[RPBE] diffusion of the interstitial O along the (011) twin boundary in MnP-type NiSi (remark: not checked against measurements; some host atoms leave their sites in the lowest form): segregation energy from the same defect in bulk NiSi (negative if bound) = -0.43 eV